Calculated properties

Task: estimate the r2SCAN result for CoPt₄CuAl₂ (Amm2).
Answer: formation enthalpy -0.70 eV per atom

In the lab, AlAs (F-43m) shows a smallest direct gap of 3.03 eV (zincblende, 300 K, excitonic gap, photoluminescence).
Task: estimate the HSE06 result for zinc blende AlAs (F-43m).
Answer: theoretical min. direct gap 2.93 eV

Q: What does r2SCAN give for the (100) tetragonal W₅Si₃ surface?
A: The E_vac − E_F is 4.30 eV.

Task: estimate the RPBE result for the (001) ThInPo surface (I4/mmm).
Answer: E_ad of C using RPBE 3.05 eV, DFT-RPBE CO adsorption energy -0.39 eV and ΔE_C* − ΔE_CO* from RPBE 3.44 eV

Task: estimate the r2SCAN-D4 result for Zn-MOF-74 with Ni substituted at 1 of the six metal sites and H on the linker rings.
Answer: host–guest binding energy for PH₃ 88.9 kJ mol⁻¹, host–guest binding energy for CO₂ 43.9 kJ mol⁻¹, largest cavity diameter 11.4 angstrom and largest free sphere diameter 11 angstrom

Q: What does r2SCAN give for RbLiY2O4 (P2/m)?
A: The volume is 15.1 A^3/atom.

Task: estimate the VASP (PBEsol) result for the 4H polytype of SiC containing 10^20 Ga dopant atoms/cm³ after growth at 2150 °C with anion share 1.
Answer: log10 of the hole concentration in cm⁻³ 19.40, log₁₀ of the charge carried by compensating defects in e per cm³ 16.18 and thermodynamic supersaturation 0.110 eV

Task: estimate the r2SCAN+rVV10 result for LaAg₃O₆ (C2/m).
Answer: volume 14.3 A^3/atom